First-principles data

4H-silicon carbide, (C_i + Cl_C) complex, on the hexagonal site of C, net spin 0 μB at charge +1 and 1 μB at charge 0, in a metastable form at charge +1 | HISS (remark: it has rearranged away from the named sites; such values missed their lab check) | emission width at 0 K (hole capture at charge 0) 0.47 eV
amorphous SiO2 on amorphous InGaZnO4, added F atom (bonded to 1 Si at 1.57 Å; 5.7 Å into the amorphous SiO2 from the interface) at an O vacancy with added F (charge +1; 5.7 Å into the amorphous SiO2 from the interface) in a stack | r²SCAN ΔSCF on HSE06 geometries (remark: atoms' shifts narrowly missed their lab check; one small model of the interface) | core-level F 1s binding energy (from the valence band maximum of amorphous InGaZnO4, calibrated to one measured line) 684.74 eV
arsenic dangling bond backed by two Ga atoms and one As atom, near an Al2O3/GaAs(001) (As-terminated) interface, 1.6 Å into the GaAs from interface 2, the lower As-terminated (001) face of GaAs against Al2O3, total charge 0, reaction: As• + NH3 → As-NH2 + H | HSE06 + transition-state theory with a kT/h prefactor (remark: one path at one site in one model; the released atom ends up bonded, not free; an end point may not be fully relaxed; more than one step, with one saddle converged; not checked against measurements) | log10 of the zero-point-corrected reverse rate per second (at 125 °C) -0.1 | log10 of the zero-point-corrected reverse rate per second (at 400 °C) 5.5
adsorbate-free Y2O3(111) (bixbyite), top Y atom (originally bonded to 5 O) carrying 1 OCH3 (the surface has 1 H on its O atoms), 1.94 nm² cell | r²SCAN+rVV10 (remark: a state may be metastable) | Bader charge of the Y atom 2.19 e | total Bader charge of the ligands -0.81 e | outward displacement of the Y atom -0.05 Å | length of the Y atom's shortest bond to the surface 2.15 Å | number of the Y atom's remaining bonds to the surface 4
perovskite-type GdScO3, (111) film at 0% biaxial strain, space group P21/c, pseudocubic axes a ≤ b ≤ c, single domain at 0 K and fixed strain | GGA-PBEsol (remark: not checked against measurements; functionals give different space groups) | permittivity between fields of ±1 MV/cm (normal to the film) 27.3 | polarization induced by 1 MV/cm (normal to the film) 2.33 μC/cm² | energy density stored at 1 MV/cm (normal to the film) 1.16 J/cm³
amorphous Al2O3 film on amorphous InGaZnO4, O vacancy with added F (charge +1; 0.9 Å into the amorphous Al2O3 from the interface; nearest its centre are F at 0.0 Å, Al at 1.8 Å and Ga at 1.9 Å) in a stack | PBEsol on HSE06 geometries (remark: atoms' shifts narrowly missed their lab check; one small model of the interface; includes a wider rearrangement of the stack; atoms move off their sites) | initial-state O 1s binding-energy shift caused by the defect (one atom 3.0 Å from the defect's centre) 0.30 eV | initial-state O 1s binding-energy shift caused by the defect (one atom 3.1 Å from the defect's centre) 0.63 eV | initial-state O 1s binding-energy shift caused by the defect (one atom 3.2 Å from the defect's centre) 0.31 eV | initial-state Al 2p binding-energy shift caused by the defect (one atom 3.3 Å from the defect's centre) 1.05 eV | initial-state O 1s binding-energy shift caused by the defect (one atom 3.4 Å from the defect's centre) 0.57 eV | initial-state Zn 2p binding-energy shift caused by the defect (one atom 3.5 Å from the defect's centre) -0.06 eV
hydrolytic cleavage of the molybdenum–oxygen bond of the MoO3 model compound MoO2(OH)-OMoO2OH by H2O in an aqueous medium, 2 further explicit waters, in pure water, hydrolysis | ωB97M-V/SMD//B3LYP-D4 (remark: this method missed its lab check; includes the metal's uptake of water; the metal may hold too few waters; forms with a further bridge, which can be much lower, were left out) | Gibbs energy of the reactant complex relative to the separated reactants (25 °C) -6.9 kJ/mol | Gibbs energy of the transition state relative to the separated reactants (Mo-O breaks, 25 °C) 31.1 kJ/mol | Gibbs energy of the product complex relative to the separated reactants (25 °C) 18.4 kJ/mol
theta-Al2O3 (space group C2/m), N on O's site next to interstitial H, charge -1, spin 1/2, on the O site with 3 Al at a mean 1.83 Å, about Cs symmetry, nucleus: Al with 6 O at 1.82 to 2.01 Å, 4.1 Å from the atom with the most spin, mean of 2 alike | DD-PBE0 on HSE06 geometries (remark: this charge is never the stable one; the isotropic part lacks core polarization) | isotropic ²⁷Al hyperfine coupling a 35.7 MHz | axial ²⁷Al hyperfine coupling b (A∥ = a + 2b) 1.34 MHz
gaseous As(NEt2)2(OH)⁺, doublet, cation of: bis(diethylamino)(hydroxy)arsine | ωB97X-D3(BJ) | zero-point energy 8.012 eV
purple gold (AuAl2) (space group Fm-3m), point defect Cr_Au, rich limits set by the pure elements or spontaneous vacancies, ignoring other compounds | PBEsol on r²SCAN geometries (remark: not checked against measurements) | solution energy (Au-rich, Cr from bulk Cr) 3.29 eV | solution energy (Al-rich, Cr from bulk Cr) 1.94 eV
amorphous gallium zinc oxide with an atomic Ga:Zn ratio of 1:1, O atom (neighbours Ga at 1.85 Å (which has 4 O), Ga at 1.86 Å (4 O), Zn at 2.10 Å (3 O); 3.36 Å from the defect) at an O vacancy (charge 0; the missing O was bonded to 2 Ga and 1 Zn; nearest metals Ga at 1.6 Å, Zn at 1.7 Å, Ga at 2.8 Å, Zn at 3.0 Å and Ga at 3.2 Å) | LAK on r²SCAN geometries (remark: such values missed their lab check; a learned potential made the glass) | quadrupole coupling C_Q of ¹⁷O 5.39 MHz | field-gradient asymmetry η 0.26
O-modified TiN(100) (N → 2 O, 5.6 per nm²), initially bare, recoil ejection of TiO from the surface, kick along the outward normal to the group TiO as a whole with ligands that it shared with its neighbours, which has 3 Ti-N, 2 Ti-O and 1 O-Ti bonds to the surface and whose Ti lies 1.77 Å below the highest atom, 0.71 nm² cell at 0 K | PBEsol on r²SCAN geometries (remark: not checked against measurements) | frozen-atom removal energy (to take neutral TiO far away with every atom frozen) 9.69 eV
wurtzite AlN with Mg on 6.25% of the cation sites and compensating vacancies on 2.08% of the N sites, stress-free, one quasi-random Al45Mg3N47 cell, lowest unconstrained path found for polarization reversal in 48 formula units | r²SCAN+rVV10 (remark: not checked against measurements) | switching barrier 80.3 meV per formula unit
dissociation of adsorbed AlH(CH3)2 into Al(CH3)2* and H* on Al-terminated Al3Ta(110) bearing 8.6 CH3 per nm², 1.4 nm² cell | r²SCAN+rVV10//rev-vdW-DF2 (remark: the same calculation in rev-vdW-DF2 missed its lab check on clean surfaces' barriers; the layer has a lower arrangement that the search missed; the layer rearranges into a higher form than its reference, and a lower one may exist) | energy of the transition state relative to the gas-phase reactant 0.73 eV
tantalum hemicarbide (Ta2C) (space group P-3m1), Ti solute, rich limits set by the pure elements or spontaneous vacancies, ignoring other compounds | optB86b-vdW on r²SCAN geometries (remark: not checked against measurements; a lower, disordered structure isn't counted; this route is in doubt) | equilibrium activation energy of diffusion as an interstitial, from its most stable site (Ta-rich) 8.93 eV | equilibrium activation energy of diffusion as an interstitial, from its most stable site (C-rich) 9.92 eV
h-boron nitride (space group P6_3/mmc), (H_i + Mg_B) complex, at the measured lattice, charge +1, spin 1/2, about C1 symmetry, nucleus: B with 3 N at 1.44 to 1.45 Å, 1.44 Å from the atom with the most spin | DD-PBE0 on HSE06 geometries | isotropic ¹¹B hyperfine coupling a -13.8 MHz | axial ¹¹B hyperfine coupling b (A∥ = a + 2b) 5.01 MHz | quadrupole coupling eQVzz/h of ¹¹B 3.68 MHz | net spin on the atom (in its Voronoi cell) 0.005 electrons
adsorbate-free MgO(100), reaction NH3 → NH2* + H* (dissociative adsorption), 1.41 nm² cell | r²SCAN+rVV10 | zero-point correction to the adsorption energy before reaction 0.08 eV
indium(III) phosphide (InP) (space group F-43m), Cu substituting for In at the P core of a 30° Shockley partial, Burgers vector 1/6⟨112⟩, line along ⟨110⟩, glide plane (111), core structure: glide set, with its core atoms paired along the line, one defect per 16.7 Å of line | r²SCAN | distance from Cu to its nearest atom (in the bulk, charge -2) 2.31 Å | Löwdin charge of Cu (in the bulk, charge -2) 0.76 e
gas-phase dissociative ionization e⁻ + Ti(OMe)3(SMe) → Ti(OMe)3 + SMe⁺ (rearranged) + 2 e⁻ | B2GP-PLYP-D3(BJ)//ωB97X-D3(BJ) (remark: not checked against measurements) | thermochemical threshold energy at 0 K 10.94 eV
titanium (Ti) (space group P6_3/mmc), one phosphorus atom captured by a single vacancy | RPBE on rescaled r²SCAN geometries (remark: not checked against measurements) | log10 of the vacancies per host atom needed to trap half of the P (100 °C) -36.6 | log10 of the vacancies per host atom needed to trap half of the P (400 °C) -20.6 | log10 of the vacancies per host atom needed to trap half of the P (800 °C) -13.2
ordered Hf0.5Zr0.5O2 (space group Pc), (W_Hf + Si_Hf) complex, polar orthorhombic phase, Hf and Zr in alternate (001) planes, charge +2, atom: Si with 4 O at 1.65 to 1.69 Å, part of the defect | r²SCAN ΔSCF (remark: such values missed their lab check; the frozen core may make Si's shifts 10 to 20% too large) | core-level Si 2p binding-energy shift (relative to Si on Hf's site at charge 0) 0.03 eV | initial-state part of the Si 2p shift (relative to Si on Hf's site at charge 0) 0.12 eV | final-state (screening) part of the Si 2p shift (relative to Si on Hf's site at charge 0) -0.09 eV
β-Si3N4(0001) surface with 6.0 NH2/nm² and 6.0 NH/nm², reaction N-H* + Al(OiPr)3 → N-Al(OiPr)2* + iPrOH (first ligand exchange), 1.50 nm² cell | r²SCAN+rVV10 (remark: not checked against measurements) | adsorption energy before reaction (negative if bound) -2.38 eV | reaction energy (from the separated reactants to the separated products) -0.03 eV | reaction energy (from the separated reactants to the separated products, at the best site found) -1.23 eV | reaction energy (from the separated reactants to the adsorbed products, before desorption) -1.60 eV | desorption energy of the gaseous product 1.58 eV
the reaction MoO2F2* → MoO2F* + F* on Mo(110) precovered with 10.7 O per nm², 1.12 nm² cell | RPBE//rev-vdW-DF2 (remark: the layer rearranges into a higher form than its reference, and a lower one may exist; the layer has a lower arrangement that the search missed) | activation barrier from the adsorbed reactant 0.35 eV
layered hexagonal ZnO co-doped with 16.7 cat% Na and 16.7 cat% Y, held flat, stress-free, one quasi-random Zn32Na8Y8O48 cell | r²SCAN+rVV10 | mean Bader charge of Zn 1.28 e | mean Bader charge of Na 0.85 e | mean Bader charge of Y 2.16 e | mean Bader charge of O -1.36 e
fluorinated wurtzite ZnO(10-10) (11.9 F nm⁻²), etch step *ZnF2 + HCl(g) → *ZnF2-Cl + H (on 1 O), where Cl is shared with Zn (HCl splitting its H-Cl bond), 1.34 nm² cell | r²SCAN+rVV10 (remark: the surface is metastable, as it has a lower form) | zero-point correction to the adsorption energy before reaction 0.05 eV | zero-point correction to the reaction energy (from the separated reactants to the product) 0.14 eV
anatase TiO2 with 4 P for Ti and 1 Ti vacancy in 16 formula units, lowest arrangement found, stress-free, space group P1, the ideal anatase cell's axes a ≤ b | r²SCAN+rVV10 (remark: not checked against measurements; includes local shifts around the defects) | mean polar displacement of Ti along a 0.013 Å | mean polar displacement of Ti along b 0.120 Å | mean polar displacement of Ti along c 0.085 Å | ionic polarization from formal charges 38.2 μC/cm²
nickel monoaluminide (NiAl) (space group Pm-3m), free-standing [111] NW (diameter 1.92 nm), 122 atoms per repeat, as Al61Ni61 | PBEsol on rescaled r²SCAN geometries | density of states at the Fermi level 0.533 states/(eV atom)
O dangling bond (backed by three Hf) with added H near the interface of amorphous HfO2 on monolayer WS2, 1.9 Å into the amorphous HfO2 from interface 1 | HSE06+D3(BJ) (remark: one site in one model; a lower structure may be missing; not checked against measurements) | binding energy (positive if bound) relative to a free H atom (charge 0 before and after) 5.25 eV | binding energy (positive if bound) relative to a free H atom (Fermi level at the VBM of monolayer WS2) 4.61 eV | binding energy (positive if bound) relative to a free H atom (Fermi level at mid-gap of monolayer WS2) 3.58 eV | binding energy (positive if bound) relative to a free H atom (Fermi level at the CBM of monolayer WS2) 2.54 eV
zirconium disilicide (ZrSi2) (space group Cmcm), point defect Ta_Si, the lowest of the inequivalent sites | optB86b-vdW on r²SCAN geometries (remark: not checked against measurements) | solution energy (against bulk Ta and bulk Si) 1.71 eV
rutile stannic oxide (space group P4_2/mnm), point defect Fe_Sn, charge -1, 5 unpaired electrons, no free-carrier scattering, 1e20 defects/cm³ | HSE06 (partly with r²SCAN force constants) + T-matrix and Boltzmann transport (remark: the same calculation in r2SCAN missed its lab check on dopants that give free carriers; the defect's scattering is probably a little low; leaves out scattering by the defect's spin or reorientation) | mean phonon-defect scattering rate from the force-constant change alone (1.5 THz) 0.14 ns⁻¹ | mean phonon-defect scattering rate from the force-constant change alone (2 THz) 0.50 ns⁻¹ | mean phonon-defect scattering rate from the force-constant change alone (3 THz) 9.9 ns⁻¹ | mean phonon-defect scattering rate from the force-constant change alone (4 THz) 33 ns⁻¹ | mean phonon-defect scattering rate from the force-constant change alone (6 THz) 26 ns⁻¹ | mean phonon-defect scattering rate from the force-constant change alone (8 THz) 37 ns⁻¹
gaseous WHCl, name: chlorohydridotungsten | binary-encounter-Bethe (BEB) theory on Hartree-Fock orbitals with an ωB97M-V threshold (remark: not checked against measurements) | total electron-impact ionization cross section at 10 eV 0.167 Å² | total electron-impact ionization cross section at 12 eV 0.650 Å² | total electron-impact ionization cross section at 15 eV 2.11 Å²
interstitial O in the W(110) subsurface, the most weakly bound atom of an adsorbed layer of 10.5 O atoms/nm² (6 per cell), with the others left on the surface, most stable site up to 2.15 Å deep | rev-vdW-DF2 (remark: this method missed its lab check on pure metals) | energy relative to O on the surface 3.71 eV